DFT results

Compound, Space group, Method, V/N [A^3/atom]
Na2CuAs, Cmcm, HSEsol, 20.6